compound; symmetry; case; functional; remark; result
Se-doped In2O3 (Ia-3, 9.5×10²⁰ cm⁻³, 3.12% of In sites substituted); -; periodic array of neutral dopants, site beside 6 O, at the undoped r2SCAN lattice, site symmetry 1, no spin-orbit coupling; TASK on r²SCAN geometries; "the same calculation in HSE06 missed its lab check; another form is close in energy, and other methods may prefer it"; "Fermi level above the valence band edge 3.756 eV; rise of the absorption edge 1.101 eV; optical effective mass of the electrons 0.418 m_e; unscreened plasma energy 1.77 eV"
β-silicon nitride; #176; osmium incorporated on the silicon sublattice, charge +2, spin 1, about Cs symmetry, nucleus: N with 2 Si at 1.76 to 1.79 Å and 1 Os at 1.86 Å, 1.86 Å from the atom with the most spin, mean of 2 alike; r²SCAN on HSE06 geometries; the ground state is unsure; net spin on the atom (in its Voronoi cell) 0.214 electrons
SiH2Br2* → SiHBr2* + H* on C49 TiSi2(021) (Si-terminated, a < c < b setting); -; -; harmonic transition-state theory on optB88-vdW//rev-vdW-DF2; "the same calculation in rev-vdW-DF2 missed its lab check on barriers; the path may rise further; only an estimate, as no saddle converged"; "log10 of the forward rate constant in s⁻¹ (200 °C) 7.4; log10 of the forward rate constant in s⁻¹ (300 °C) 8.2; log10 of the forward rate constant in s⁻¹ (400 °C) 8.7; log10 of the backward rate constant in s⁻¹ (300 °C, per site at unit coverages) 0.6; log10 of the reaction probability per collision from the gas (300 °C) -4.2"
amorphous In-Ga-Zn oxide (In:Ga:Zn = 1:1:2); -; "O atom (bonded to 1 In, 1 Ga and 1 Zn; 2.78 Å from the defect) at an O vacancy holding one H (charge +1; as H on metal; the missing O was bonded to 1 In, 1 Ga and 2 Zn; nearest metals Ga at 1.8 Å, Zn at 2.2 Å, In at 2.5 Å, Zn at 2.9 Å and Ga at 3.2 Å)"; r2SCAN meta-GGA; "not checked against measurements; a learned potential made the glass; without the cell's charged background, about 0.2 eV higher per unit of positive charge; with the core hole its sign may differ"; "initial-state O 1s binding-energy shift (relative to its element's mean in the defect-free film) 0.01 eV; initial-state O 1s binding-energy shift (relative to the same atom without the defect) 0.11 eV"
ZnCl adsorbed on Ru(0001) precovered with 15.7 Zn per nm²; -; 1.02 nm² cell; RPBE//rev-vdW-DF2; "the same calculation in rev-vdW-DF2 missed its lab check on clean surfaces; an adsorbed state may be short-lived"; change in adsorption energy from the clean surface (positive if weaker) 0.76 eV
monoclinic hafnium dioxide; -; titanium–yttrium complex (Ti_Hf–Y_Hf), charge 0, spin 1/2, about C1 symmetry, nucleus: Ti with 6 O at 1.84 to 2.15 Å, part of the defect, 2.79 Å from the atom with the most spin; HSE06 hybrid DFT; "transition-metal guests' couplings missed their lab check; a lower, rearranged state exists"; "principal ⁴⁷Ti hyperfine value (smallest in size) 1.39 MHz; principal ⁴⁷Ti hyperfine value (middle in size) 1.49 MHz; principal ⁴⁷Ti hyperfine value (largest in size) 1.68 MHz; core-polarization part of the isotropic ⁴⁷Ti hyperfine coupling -1.14 MHz"
acid hydrolysis of the Si–N bond in the silicon nitride cluster model SiF3-N(SiH3)2 by H3O⁺ in aqueous solution; -; 4 further explicit waters, etchant at 1 mol/L, associative path; ωB97M-V/SMD//B3LYP-D4; "this method missed its lab check; the change with temperature is unreliable; probably too high, as the hydronium must stay beside the bond; ωB97M-V's Si-N barriers are far below those from measured etch rates"; "Gibbs energy barrier at 80 °C (largest rise from the reactants or any minimum reached first) 65.2 kJ/mol; log10 of the Eyring rate per bond in s⁻¹ (80 °C, 1 mol/L of etchant) 3.2; Gibbs energy barrier at 160 °C (largest rise from the reactants or any minimum reached first) 81.6 kJ/mol; log10 of the Eyring rate per bond in s⁻¹ (160 °C, 1 mol/L of etchant) 3.1"
initially bare amorphous Al2O3, after replacing 5.4 O per nm² by 2 Cl each; -; 1.11 nm² cell; r²SCAN+rVV10; "a rebuilt layer, which a real surface needn't reach; one patch of a glass that a learned potential made"; "mean Bader charge (added Cl bonded to 2 Al) -0.83 e; mean Cl-Al bond length (added Cl bonded to 2 Al) 2.320 Å"
orthorhombic iridium monosilicide (IrSi); #62; phosphorus at an interstitial site, another low site, P takes a site of Si and pushes that atom out, P next to 6 Ir and 2 Si, host Si displaced off the lattice sites, 0.06 Å from the nearest ideal Si site; r²SCAN+rVV10 on rescaled r²SCAN geometries; "not checked against measurements; the lowest interstitial has a host atom off its site, which may take a high barrier to reach"; "relative energy (above r2SCAN's most stable site, which has P next to 6 Ir and 2 Si, host Si displaced off the lattice sites; without zero-point energy) 0.13 eV"
single CuInP2S6-type layer of CuSbP2S6; -; relaxed from a polar start, dipole pointing up; HSE06 on r²SCAN+rVV10 geometries; "not checked against measurements; another form is lower than the polar one"; "out-of-plane 2D polarization (positive upward) 2.05 pC/m; electrostatic potential step (vacuum above minus below) 0.232 V"
zinc blende ZnO co-doped with 16.7% Na and 16.7% Ga on the cation sites; -; stress-free, one quasi-random Zn32Na8Ga8O48 cell; GGA-PBEsol; the same calculation in HSE06 missed its lab check; theoretical band gap (counting any defect levels) 0.6 eV
surface step Co(CH2CHCH2)(CO)3* + H* → Co(CO)3* + CH3CHCH2* on the (0001) face of cobalt; -; -; harmonic transition-state theory on optB88-vdW//rev-vdW-DF2; "the same calculation in rev-vdW-DF2 missed its lab check on barriers; a ligand is bound by another atom than usual"; "log10 of the forward rate constant in s⁻¹ (200 °C, per site at unit coverages) 1.2; log10 of the forward rate constant in s⁻¹ (300 °C, per site at unit coverages) 3.3; log10 of the forward rate constant in s⁻¹ (400 °C, per site at unit coverages) 4.9; log10 of the backward rate constant in s⁻¹ (300 °C, per site at unit coverages) 1.1"
ferroelectric LN; #161; lead incorporated on the niobium sublattice; HSE06 hybrid DFT; "spin-orbit coupling matters here, and is left out; the host's gap is unsure; not checked against measurements"; "transition level above valence band (+1/-1) 1.35 eV; transition level below conduction band (+1/-1) 3.78 eV; transition level above valence band (-1/-3) 3.59 eV; transition level below conduction band (-1/-3) 1.54 eV"
complex of In(SiHCl2)F2 with HF resulting from gas-phase silyl group transfer between InF3 and SiH2Cl2; -; singlet; PBE0-D3(BJ)//ωB97X-D3(BJ); not checked against measurements; enthalpy at 298 K relative to the separated reactants -74.6 kJ/mol
gaseous SnS; -; name: tin monosulfide; binary-encounter-Bethe (BEB) theory on G0W0 levels//ωB97X-D3(BJ); this method missed its lab check; peak total electron-impact ionization cross section 9.21 Å²
amorphous indium gallium zinc oxide with an atomic ratio of In:Ga:Zn = 2:1:1; -; "O atom (neighbours Ga at 1.82 Å (which has 4 O), Zn at 2.08 Å (4 O), Zn at 2.09 Å (4 O), In at 2.26 Å (4 O); 2.1 Å from the defect) at an O vacancy (charge 0; the missing O was bonded to 1 In and 2 Ga; nearest metals In at 1.6 Å, Ga at 1.7 Å, Ga at 2.2 Å, Zn at 3.4 Å and Zn at 3.5 Å), 1 eV broadening, energy scale calibrated to ZnO's measured peak"; r²SCAN with half a core hole; "not checked against measurements; a learned potential made the glass"; "peak cross-section of the O K-edge absorption (1st of 4 peaks) 1.19 Mb; peak cross-section of the O K-edge absorption (2nd of 4 peaks) 0.89 Mb; peak cross-section of the O K-edge absorption (3rd of 4 peaks) 0.52 Mb; peak cross-section of the O K-edge absorption (4th of 4 peaks) 0.56 Mb"
bare monoclinic-phase ZrO2 (-111) substrate; -; "Cl atom (in CH3Cl2Si; bonded to Si, and to Zr of the surface; one of 2 alike) of reacted SiMeCl3 (split into CH3Cl2Si (on O and Zr) and Cl (on Zr)), coverage 0.75 per nm²"; HSE06 ΔSCF on r²SCAN+rVV10 geometries; "not checked against measurements; other products may be lower"; core-level Cl 2p3/2 binding-energy shift (relative to Cl bonded to Si in gaseous SiMeCl3) -0.87 eV
wurtzite aluminum nitride; #186; calcium–vacancy complex (Ca_Al–Va_Al), net spin 0 μB at charge 0 and 1 μB at charge -1; HSE06 hybrid DFT; -; "mass-weighted displacement ΔQ between the charge states (0/-1) 1.60 amu^½ Å; largest displacement of an atom between the charge states (0/-1) 0.14 Å"
interstitial H near the interface of SiO2 on relaxed Si0.75Ge0.25(001); -; 0.2 Å into the Si0.75Ge0.25 from interface 1, bonded to 2 Si at charge +1, bonded to 1 Si at charge -1; r2SCAN meta-GGA; "one site in one model; a metastable level in HSE06; its depth differs with its charge; the same calculation in HSE06 missed its lab check"; transition level above valence band of Si0.75Ge0.25 (0/-1) 0.33 eV
ZB gallium(III) arsenide; -; iridium incorporated on the gallium sublattice, charge +1, spin 1/2, about C3v symmetry, nucleus: As with 4 Ga at 2.45 to 2.46 Å, 6.22 Å from the atom with the most spin, mean of 3 alike; HSE06 hybrid DFT; "sensitive to the k-mesh; rough, as it's sensitive to the k-mesh"; "quadrupole coupling eQVzz/h of ⁷⁵As 12.0 MHz; field-gradient asymmetry η 0.61"
Sb on B's site beside an adatom of H in free-standing monolayer h-BN; -; -; HSE06 hybrid DFT; such sites, shapes and spins missed their lab check; "net spin moment (charge +1) 0.0 μB; distance from the Sb atom to its nearest neighbour, N (charge +1) 1.98 Å; Bader charge of the Sb atom (charge +1) 1.74 e; distance from the H atom to its nearest neighbour, N (charge +1) 1.02 Å; Bader charge of the H atom (charge +1) 0.44 e; net spin moment (charge 0) 1 μB"
ZnO; P63mc; Cd on Zn's site at the threading screw (c-type) dislocation, Burgers vector [0001], line along [0001], lowest core structure found, one defect per 10.4 Å of line; dielectric-dependent r²SCAN hybrid on r²SCAN geometries; the same calculation in r2SCAN missed its lab check in Si; binding energy to the dislocation (positive if they attract, charge 0) 1.20 eV
a shorted capacitor of polar (Pca21) Hf0.5Zr0.5O2 (001) between Pd(110) electrodes; -; 8 cation planes thick, ordered alloy, fcc Pd strained to fit the film, abrupt single-domain model, polarization counted from cubic fluorite, polarized from bottom to top, with one O moved from the film's outermost layer into the electrode at the bottom interface, one per 79 Å², neutral cell; PBEsol on r²SCAN+rVV10 geometries; "the same calculation in r2SCAN+rVV10 missed its lab check; an electrode reconstructed; the defect may be spread over several sites; includes a slide or shear of the stack"; energy to move that O into the electrode 2.51 eV
non-crystalline Ga-Zn oxide of metal composition Ga:Zn = 1:2; -; "O atom (bonded to 2 Ga and 2 Zn; 2.86 Å from the defect) at an O vacancy holding two H (charge 0; as two H on metals; the missing O was bonded to 2 Ga and 1 Zn; nearest metals Zn at 1.7 Å, Ga at 2.3 Å, Ga at 2.3 Å, Zn at 3.4 Å and Ga at 3.4 Å)"; HSE06 on r²SCAN geometries; "such values missed their lab check; a learned potential made the glass"; quadrupole coupling C_Q of ¹⁷O -2.16 MHz
hexagonal titanium silicocarbide (Ti3SiC2); #194; scandium diffusion via vacancies, on Si's site, paired with a vacancy of Si; optB86b-vdW on r²SCAN geometries; the same calculation in r2SCAN missed its lab check; activation energy of diffusion at a fixed vacancy concentration 0.99 eV
AlHMe2 adsorbed on Si(111), with one H on each top Si atom; -; coverage 0.87 per nm², intact; r²SCAN+rVV10; "not checked against measurements; counts from the monomer, though the vapour can be largely dimers"; adsorption energy (negative if bound) -0.44 eV
solid Zr(hmds)2(NMe2)Cl; -; molecular crystal, space group P21/c, 8 formula units per primitive cell; rev-vdW-DF2; "this method missed its lab check on differences between like compounds; this functional's sublimation energies depend on the pseudopotentials"; "static sublimation energy (no vibrations) 133.3 kJ/mol; sublimation enthalpy at 298 K (estimated as the static energy minus 2RT) 128.3 kJ/mol; energy to separate the crystal into unrelaxed molecules 138.6 kJ/mol; energy change of a free molecule on relaxing from its shape in the crystal -5.3 kJ/mol"
antipolar orthorhombic (Pbca) Hf0.5Zr0.5O2 with Sr on 6.25% of the cation sites and compensating vacancies on 3.12% of the O sites; -; clamped to the polar phase's (111) plane at 0% biaxial strain, in its own lowest orientation, one quasi-random Hf15Zr15Sr2O62 cell; r²SCAN+rVV10; -; "volume per cation site 33.88 Å³; mean in-plane stress (positive if tensile) 0.9 GPa"
non-crystalline Ga-Zn oxide of metal composition Ga:Zn = 2:1; -; "O atom (bonded to 1 Ga and 2 Zn; 3.09 Å from the defect) at an O vacancy (charge 0; the missing O was bonded to 2 Ga and 2 Zn; nearest metals Zn at 1.6 Å, Zn at 1.6 Å, Ga at 1.9 Å, Ga at 2.5 Å and Ga at 3.5 Å)"; r2SCAN meta-GGA; "such values missed their lab check; a learned potential made the glass"; "quadrupole coupling C_Q of ¹⁷O 5.38 MHz; field-gradient asymmetry η 0.68"
ordered Hf0.5Zr0.5O2; #7; aluminum–tungsten complex (Al_Hf–W_Hf), polar orthorhombic phase, Hf and Zr in alternate (001) planes, charge -2, spin 3/2, about C1 symmetry, nucleus: Zr with 7 O at 2.04 to 2.24 Å, 3.39 Å from the atom with the most spin; HSE06 hybrid DFT; "hardly checked against measurements for such a metal; the isotropic part is numerically unsure by about 3 MHz; the isotropic part lacks core polarization"; isotropic ⁹¹Zr hyperfine coupling a -6.02 MHz
Ge(111), with one F on each top Ge atom; -; etch step (*Ge)3GeF + H2O(g) + H2O(g) → (*Ge)3Ge(OH) + HF(g) + H2O(g) (H2O replacing F, with a second H2O as the proton's relay), 1.25 nm² cell; ωB97M-V//r²SCAN+rVV10 with a CCSD(T) cluster correction; r2SCAN+rVV10 missed its lab check on barriers; "activation barrier (from the adsorbed state) 0.15 eV; transition-state energy (relative to the separated reactants) -0.79 eV; reverse barrier (from the adsorbed products) 0.23 eV; overall barrier (largest rise from any state to a later one, desorption included) 1.09 eV"
glassy GeSe; -; reaction Ge-Se + H2O → Ge-OH + H-Se of one molecule with one Ge-Se bond, at one 2.52 Å bond picked for a low transition state, with the attacked Ge bonded to 3 Se, and the leaving Se to 2 Ge at an angle of 89° to the bond; r²SCAN+rVV10; "this method missed its lab check on reaction energies; a learned potential made the glass; the attacked bond doesn't fully break"; "free energy of reaction (each gas at 1 bar, 25 °C) 0.68 eV; free energy of reaction (each gas at 1 bar, 400 °C) 1.25 eV; free energy of reaction (each gas at 1 bar, 900 °C) 1.95 eV"